Calculated properties

Calculations on platinum-site silver (Ag$_{Pt}$) (site 1 of 4) in Pt$_{8}$YLa$_{3}$ (space group Cm, #8) (1 of 24 replaced) with HSE06 yield a substitution energy of 1.73 eV.

With r2SCAN, we obtain for oxygen-site nitrogen (N$_{O}$) (site 1 of 4) in Ta$_{5}$Ba$_{2}$O$_{9}$ (space group P4/mmm, #123) (1 of 18 replaced) a substitution energy of 1.66 eV.

Calculations on tantalum-site indium (In$_{Ta}$) in TaTe$_{4}$ (space group C2/c, #15) (1 of 6 replaced) with PET-OMat-S (machine-learned potential) yield a substitution energy of 1.92 eV.

With HSE06, we obtain for tungsten-site copper (Cu$_{W}$) in beta-WP$_{2}$ (1 of 12 replaced) a substitution energy of 2.82 eV.

Calculations on Bi-site Ir (site 2 of 2) in Bi4 Ge1 Te7 (space group #164) (sublattice concentration 1/12) with PET-OMat-S (machine-learned potential) (remark: doubtful: it includes the strain energy of another functional's geometry) yield a substitution energy of 0.87 eV.

With LDA, we obtain for tin-site thallium (Tl$_{Sn}$) (site 3 of 3) in Sn$_{3}$Ge$_{4}$ (space group P$\bar{1}$, #2) (1 of 12 replaced) (remark: doubtful: it includes the strain energy of another functional's geometry) a substitution energy of 0.74 eV.

With HSE06+D3(BJ), we obtain for phosphorus-site arsenic (As$_{P}$) in AuPSe$_{4}$ (space group P$\bar{1}$, #2) (1 of 6 replaced) a substitution energy of 0.62 eV.

With PET-OMat-S (machine-learned potential), we obtain for cobalt-site iron (Fe$_{Co}$) in Co$_{4}$IrTa (space group F$\bar{4}$3m, #216) (1 of 16 replaced) a substitution energy of -0.07 eV.

Calculations on molybdenum-site manganese (Mn$_{Mo}$) in 2H-MoTe$_{2}$ (space group P6$_{3}$/mmc, #194) (1 of 8 replaced) with PBEsol (remark: doubtful: it includes the strain energy of another functional's geometry) yield a substitution energy of 1.09 eV.

With PBEsol, we obtain for scandium-site titanium (Ti$_{Sc}$) in ScOF (space group Fddd, #70) (1 of 8 replaced) a substitution energy of 2.43 eV.

With PET-MAD-S 1.6+D3(BJ) (machine-learned potential), we obtain for Zn substituting for Al in In2AlBP4 (space group Amm2) (1 in 4) a substitution energy of 0.96 eV.

With SevenNet-l3i5 (machine-learned potential), we obtain for cadmium-site mercury (Hg$_{Cd}$) (site 3 of 3) in Zn$_{2}$Cd$_{3}$S$_{3}$Te$_{2}$ (space group Cm, #8) (1 of 9 replaced) a substitution energy of 0.94 eV.